{"formula": "RbMnCrSe2", "sg": "Cccm, orthorhombic", "xc": "DFT-r2SCAN", "ρ [g/cm^3]": 4.66, "E_hull (compound itself excluded from the hull) [meV per atom]": 32, "cohesive energy Ec [eV/atom]": 3.49}
{"formula": "YPt2Tl", "sg": "P63/mmc", "xc": "DFT-r2SCAN", "ρ [g/cm^3]": 13.69, "E_hull (compound itself excluded from the hull) [meV per atom]": 81, "cohesive energy Ec [eV/atom]": 5.22, "density of states at the Fermi level [per eV per atom]": 0.54}
{"formula": "chalcopyrite CuGaSe2", "sg": "I-42d", "xc": "DFT-r2SCAN", "ρ [g/cm^3]": 5.55, "E_hull (compound itself excluded from the hull) [meV per atom]": -42, "cohesive energy Ec [eV/atom]": 3.52, "experiment": "density = 5.56 g/cm³ (chalcopyrite), cohesive energy = 3.456 eV per atom (heat of atomization)"}
{"formula": "Nb3B4H4", "sg": "Cmmm", "case": "no spin", "xc": "DFT-r2SCAN", "ρ [g/cm^3]": 5.36, "cohesive energy Ec [eV/atom]": 5.29, "density of states at the Fermi level [per eV per atom]": 0.15}
{"formula": "MnFeCoSi", "sg": "F-43m", "xc": "DFT-r2SCAN", "ρ [g/cm^3]": 7.63, "E_hull (compound itself excluded from the hull) [meV per atom]": 69, "cohesive energy Ec [eV/atom]": 4.63, "density of states at the Fermi level [per eV per atom]": 0.30}
{"formula": "Y2ScB5", "sg": "Cmcm, orthorhombic", "xc": "DFT-PBE", "ρ [g/cm^3]": 4.48, "E_hull (compound itself excluded from the hull) [meV per atom]": 37, "cohesive energy Ec [eV/atom]": 6.07, "density of states at the Fermi level [per eV per atom]": 0.37}
{"formula": "YHSe", "sg": "P-6m2, hexagonal", "xc": "r2SCAN+rVV10", "ρ [g/cm^3]": 5.67, "E_hull (compound itself excluded from the hull) [meV per atom]": -109, "cohesive energy Ec [eV/atom]": 4.82}
{"formula": "K2Cd(N3)4", "sg": "C2/m, monoclinic", "xc": "DFT-r2SCAN", "ρ [g/cm^3]": 2.49, "E_hull (compound itself excluded from the hull) [meV per atom]": 208, "cohesive energy Ec [eV/atom]": 3.92}
{"formula": "Ca3Th3Sb2Se6", "sg": "R3, rhombohedral", "xc": "r2SCAN+rVV10", "ρ [g/cm^3]": 6.87, "E_hull (compound itself excluded from the hull) [meV per atom]": 122, "cohesive energy Ec [eV/atom]": 5.20}
{"formula": "Cs2PtC2", "sg": "P-3m1, trigonal", "xc": "DFT-PBE", "ρ [g/cm^3]": 5.35, "cohesive energy Ec [eV/atom]": 4.62}
{"formula": "ReP2O7", "sg": "Pnnm", "xc": "DFT-r2SCAN", "ρ [g/cm^3]": 4.10, "E_hull (compound itself excluded from the hull) [meV per atom]": 49, "cohesive energy Ec [eV/atom]": 5.45}
{"formula": "P2S2", "sg": "P2_1/m, monoclinic", "xc": "r2SCAN+D4", "ρ [g/cm^3]": 2.15, "experiment": "P2S2 (phase not stated): density = 2.22 g/cm³ (298 K)"}
{"formula": "Rb2PdAs2", "sg": "Cmcm, orthorhombic", "xc": "DFT-PBE", "ρ [g/cm^3]": 4.42, "E_hull (compound itself excluded from the hull) [meV per atom]": -108, "cohesive energy Ec [eV/atom]": 2.75}
{"formula": "TmBiO3", "sg": "R3c, rhombohedral", "xc": "DFT-r2SCAN", "ρ [g/cm^3]": 9.27, "E_hull (compound itself excluded from the hull) [meV per atom]": 40}
{"formula": "YHTe", "sg": "P6_3/mmc, hexagonal", "xc": "DFT-PBE", "ρ [g/cm^3]": 6.11, "E_hull (compound itself excluded from the hull) [meV per atom]": 42, "cohesive energy Ec [eV/atom]": 4.08}
{"formula": "Co2Se3S12", "sg": "R3, rhombohedral", "xc": "DFT-PBE", "ρ [g/cm^3]": 2.76, "E_hull (compound itself excluded from the hull) [meV per atom]": 32, "cohesive energy Ec [eV/atom]": 3.32}
{"formula": "Ba3MoO6", "sg": "Fm-3m, cubic", "xc": "DFT-PBE", "ρ [g/cm^3]": 5.71, "E_hull (compound itself excluded from the hull) [meV per atom]": 84, "cohesive energy Ec [eV/atom]": 5.54}
{"formula": "Rb2CdO2", "sg": "Pbcn, orthorhombic", "xc": "DFT-r2SCAN", "ρ [g/cm^3]": 4.94, "E_hull (compound itself excluded from the hull) [meV per atom]": -23, "cohesive energy Ec [eV/atom]": 2.90}
{"formula": "Mn3Cr2O8", "sg": "C2/m, monoclinic", "xc": "DFT-r2SCAN", "ρ [g/cm^3]": 4.87, "cohesive energy Ec [eV/atom]": 5.16, "density of states at the Fermi level [per eV per atom]": 0.345}
{"formula": "SnCl2", "sg": "P6_3/m, hexagonal", "xc": "r2SCAN+rVV10", "ρ [g/cm^3]": 3.86, "E_hull (compound itself excluded from the hull) [meV per atom]": 5, "cohesive energy Ec [eV/atom]": 3.24, "experiment": "SnCl2 (Pnma): density = 3.9 g/cm³ (298 K), cohesive energy = 3.13 eV per atom (heats of formation)"}
{"formula": "Na2OsVO6", "sg": "C2/m, monoclinic", "xc": "r2SCAN+U", "ρ [g/cm^3]": 6.03, "E_hull (compound itself excluded from the hull) [meV per atom]": 47, "density of states at the Fermi level [per eV per atom]": 0.12}
{"formula": "ScFe6Sn2Ge2", "sg": "R-3m, rhombohedral", "xc": "DFT-r2SCAN", "ρ [g/cm^3]": 7.62, "E_hull (compound itself excluded from the hull) [meV per atom]": 95, "cohesive energy Ec [eV/atom]": 4.31, "density of states at the Fermi level [per eV per atom]": 0.44}
{"formula": "BaAuGa", "sg": "P2_13, cubic", "xc": "DFT-r2SCAN", "ρ [g/cm^3]": 7.93, "E_hull (compound itself excluded from the hull) [meV per atom]": -42, "cohesive energy Ec [eV/atom]": 3.50, "density of states at the Fermi level [per eV per atom]": 0.23}
{"formula": "ClF2", "sg": "P-1, triclinic", "xc": "r2SCAN+rVV10", "ρ [g/cm^3]": 2.52, "E_hull (compound itself excluded from the hull) [meV per atom]": 11, "cohesive energy Ec [eV/atom]": 1.69}